gaseous TaOI2, name: diiodooxotantalum by ωB97M-V//ωB97X-D3(BJ) (remark: not checked against measurements; spin-contaminated; probably a little low, as the bonds to iodine come out too short) → electron affinity at the fixed neutral geometry 2.00 eV
gaseous Mo(CO)(CNMe), name: carbonyl(methyl isocyanide)molybdenum by ωB97M-V//ωB97X-D3(BJ) (remark: not checked against measurements; a ground state's spin is unsure; spin-contaminated) → electron affinity at the fixed neutral geometry 0.65 eV
gaseous FeOBr2, name: dibromooxoiron by CCSD(T)//ωB97X-D3(BJ) (remark: not checked against measurements; spin-contaminated) → electron affinity at the fixed neutral geometry 3.52 eV
gaseous FeF2(CO)2, name: dicarbonyldifluoroiron by ωB97M-V//ωB97X-D3(BJ) (remark: not checked against measurements; spin-contaminated) → electron affinity at the fixed neutral geometry 0.58 eV
gaseous SiFBr, name: bromofluorosilylene by PBE0-D3(BJ)//ωB97X-D3(BJ) (remark: not checked against measurements) → electron affinity at the fixed neutral geometry 0.83 eV, electron affinity (adiabatic) 1.06 eV, negative-ion vertical detachment energy 1.28 eV
gaseous PdI2, name: palladium diiodide by ωB97M-V//ωB97X-D3(BJ) (remark: not checked against measurements; probably a little low, as the bonds to iodine come out too short) → electron affinity at the fixed neutral geometry 2.57 eV, negative-ion vertical detachment energy 4.37 eV
gaseous WCl5(OMe2), name: pentachloro(dimethyl ether)tungsten by ωB97M-V//ωB97X-D3(BJ) (remark: not checked against measurements) → electron affinity at the fixed neutral geometry 3.10 eV
gaseous SiOFBr, name: bromofluorooxosilicon by PBE0-D3(BJ)//ωB97X-D3(BJ) (remark: not checked against measurements) → electron affinity at the fixed neutral geometry 0.60 eV, electron affinity (adiabatic) 1.88 eV, negative-ion vertical detachment energy 3.13 eV
gaseous SbH2I, name: dihydridoiodoantimony by ωB97M-V//ωB97X-D3(BJ) (remark: not checked against measurements; probably a little low, as the bonds to iodine come out too short) → electron affinity at the fixed neutral geometry 0.32 eV, negative-ion vertical detachment energy 2.09 eV
gaseous ZnBrI, name: bromoiodozinc by r2SCAN-D4//ωB97X-D3(BJ) (remark: not checked against measurements; probably a little low, as the bonds to iodine come out too short) → electron affinity at the fixed neutral geometry 0.47 eV, negative-ion vertical detachment energy 2.45 eV
gaseous Ta(NH2), name: amidotantalum by B2GP-PLYP-D3(BJ)//ωB97X-D3(BJ) (remark: not checked against measurements; spin-contaminated) → electron affinity at the fixed neutral geometry 0.09 eV, electron affinity (adiabatic) 0.13 eV, negative-ion vertical detachment energy 0.20 eV
gaseous RuO2F, name: fluorodioxoruthenium by B2GP-PLYP-D3(BJ)//ωB97X-D3(BJ) (remark: not checked against measurements) → electron affinity at the fixed neutral geometry 2.33 eV, electron affinity (adiabatic) 2.90 eV, negative-ion vertical detachment energy 2.90 eV